First-principles data

At the r2SCAN+rVV10 level, C₇H₁₀CuF₆NS₂ (C2/c, #15) shows a C 2p orbital occupancy per atom of 2.6, a centroid of the occupied C 2p PDOS (E_VBM = 0) of -5.04 eV, a S 3p orbital occupancy per atom of 4.2, a centroid of the occupied S 3p PDOS (E_VBM = 0) of -1.99 eV, a F 2p orbital occupancy per atom of 5.4 and a centroid of the occupied F 2p PDOS (E_VBM = 0) of -5.79 eV.